When tetragonal NbBe2B2 in I4/mmm, #139 is calculated with PBEsol, Reuss's bound at 300 K, the B_R (300 K, PBEsol) is 212 GPa. We ran DFT-HSE06 on hexagonal YAuO2 in P63/mmc, #194 and found that its V/N is 16.5 Å³/atom. We ran optB86b-vdW on CsBr2F in P4/mmm and found that its E_f is -1.44 eV per atom. We ran r2SCAN+rVV10 on cubic Rb2PbHgBr6 in Fm-3m, #225 and found that its density is 4.78 g/cm^3, its energy relative to competing phases is 70 meV per atom and its E_coh is 2.68 eV per atom. We ran DFT-r2SCAN on orthorhombic BaMg2RhH8 in Pmmm, #47 (wavelength: 633, thickness: 10) and found that its b* is 7, its chroma √(a*² + b*²) is 27, its solar absorptance of a flat surface is 59 %, its luminous transmittance in daylight (10 nm film) is 91 %, its spectral bandwidth of optical hyperbolicity is 0.13 eV and its difference in reflectivity between polarization directions at a wavelength of 633 nm is 43 points. When tetragonal PmRu2P2 in I4/mmm, #139 is calculated with DFT-r2SCAN, the E_f is -1.13 eV per atom. We ran DFT-r2SCAN on rhombohedral Ca3Y5P4 in R-3m, #166 and found that its frequency shift per unit pressure of the highest Gamma-point phonon is 5.71 cm⁻¹ per GPa, its Grüneisen parameter γ of the highest Γ-point mode is 0.78, its Raman pressure coefficient ∂ω/∂p (highest-frequency Raman line) is 5.71 cm⁻¹ per GPa, its smallest zone-centre mode Grüneisen parameter γ_i (ω > 50 cm⁻¹) is 0.76 and its bulk modulus from hydrostatic compression is 44 GPa. We ran r2SCAN+rVV10 on KSnAs in P63mc and found that its conduction-band effective mass is 0.12 m₀. When hexagonal CsTmS2 in P63/mmc, #194 is calculated with self-consistent phonons (a learned potential corrected by PBEsol, on DFT's structure as the potential relaxed it when warm), the volume per atom at 300 K (SCPH, PBEsol-corrected ML potential) is 27.41 Å³/atom and the anharmonicity measure σ^A at 300 K (SCPH, structure relaxed with a PBEsol-corrected MLIP) is 0.24. We ran DFT-r2SCAN on gamma-magnesium hydride and found that its optical permittivity ε_opt is 3.71, its lowest optical phonon frequency ω_opt(Γ) is 191 cm⁻¹, its frequency of the highest optical mode at the Γ point (LO–TO splitting included) is 1500 cm⁻¹ and its average frequency ω_avg of the polar lattice vibrations is 597 cm⁻¹. When hexagonal Sc2Al in P63/mmc, #194 is calculated with DFT-r2SCAN, the solar absorptance of a flat surface is 47 %, the LSPR quality factor −ε′/ε″ (λ = 633 nm) is 0.14, the power reflection coefficient at 633 nm is 50 % and the light transmittance τ_v for a 10-nm-thick layer is 34 %. When triclinic Li6Zr4S11 in P-1, #2 is calculated with DFT-r2SCAN, the E_f is -1.70 eV per atom. We ran DFT-HSE06 on cubic BaSrMgTeO6 in F-43m, #216 and found that its calculated E_g is 4.18 eV. We ran r2SCAN+D4 on CuNbCl6 in Cm and found that its density is 3.13 g/cm^3. We ran a learned potential, harmonic, on a structure that the potential relaxed and DFT didn't on GdMgOsH6 in F-43m (element: H) and found that its lowest Γ-point optical phonon frequency from a machine-learned potential (negative if imaginary) is 129 cm⁻¹, its ω_max(Γ) (MLIP, no LO-TO splitting) is 1858 cm⁻¹, its MLIP-predicted frequency of the softest cell-doubling mode (negative for an unstable mode) is 64 cm⁻¹, its wavenumber of the largest imaginary mode from a machine-learned force field (written as negative, 0 if absent) is 0 cm⁻¹, its highest phonon frequency from a machine-learned interatomic potential is 1858 cm⁻¹ and its mean phonon frequency ⟨ω⟩ (MLIP) is 744 cm⁻¹. When orthorhombic BaSrTh2O6 in Pmc21, #26 is calculated with DFT-r2SCAN, the magnetization M is 0.00 μB/atom. We ran DFT-r2SCAN on tetragonal SrPt3Sb in P4mm, #99 and found that its E_f is -0.72 eV per atom. We ran r2SCAN+rVV10 on monoclinic thallium tetrachlorozincate (Tl2ZnCl4) in P21/c, #14 and found that its E_f is -1.33 eV per atom. When tetragonal NaBCl4 in I-42m, #121 is calculated with DFT-r2SCAN, the E_f is -1.44 eV per atom. When Pd5CdP in P4/mmm is calculated with DFT-r2SCAN, the V/N is 15.5 Å³/atom. We ran DFT-HSE06 on monoclinic RbBaLaTi3O9 in Cm, #8 and found that its calculated direct band gap is 3.77 eV. When cubic Nb6RhIn in Pm-3, #200 is calculated with DFT-r2SCAN, the E_f is -0.17 eV per atom. We ran DFT-PBEsol on orthorhombic Ni2SiP in Pmn21, #31 and found that its magnetization M is 0.00 μB/atom. When tetragonal Cs2CuScCl6 in I4/mmm, #139 (nonmagnetic calculation) is calculated with DFT-HSE06, the calculated E_g is 3.75 eV. When orthorhombic LuYAl2O6 in Pmc21, #26 is calculated with DFT-r2SCAN, the density is 6.84 g/cm^3, the energy relative to competing phases is 10 meV per atom and the E_coh is 6.89 eV per atom. We ran DFT-r2SCAN on trigonal Ti4Hg2ON in P-3m1, #164 and found that its V/N is 14.2 Å³/atom. We ran r2SCAN+rVV10 on tetragonal Cd7Te6Br2 in P-4m2, #115 and found that its V/N is 33.9 Å³/atom. We ran DFT-r2SCAN on monoclinic Ra2Pb(BO3)2 in C2/m, #12 and found that its DOS effective mass of electrons m_de is 1.49 m₀, its effective electron mass m_n* in the direction of lowest mass is 0.64 m₀, its effective electron mass m_n* in the direction of largest mass is 1.71 m₀, its splitting between the lowest and next conduction bands at the conduction band minimum is 1.04 eV, its hole DOS mass is 3.02 m₀ and its hole effective mass in the lightest direction is 0.63 m₀. When tetragonal Pt2TeBr2 in I-4m2, #119 (temperature: 300, carriers: electrons, doping: 19) is calculated with derived from HSE06 and from r2SCAN's bands with HSE06's correction to the gap (with spin-orbit coupling), the calculated band gap including spin-orbit coupling is 1.83 eV. When trigonal Cu3GaBr2Cl4 in P31m, #157 is calculated with DFT-HSE06, the calculated direct band gap is 2.74 eV. We ran DFT-r2SCAN on cubic lithium tetrafluoroaluminate (LiAlF4) in F-43m, #216 and found that its E_f is -3.52 eV per atom. When Sr2PbSe3 in I4/mmm is calculated with r2SCAN+rVV10, the m_h* along the heaviest direction is 38.71 m₀, the energy separation between the highest and second-highest valence bands at the VBM k-point is 1.07 eV, the minimum CB to CB+1 separation ΔE_min around the CBM is 0.95 eV, the minimum energy spacing between the highest and second-highest valence bands near the band edge is 1.00 eV, the splitting between the spin-up and spin-down conduction band minima is 0.00 eV and the depth of the highest opposite-spin valence state below the valence band maximum is 0.00 eV.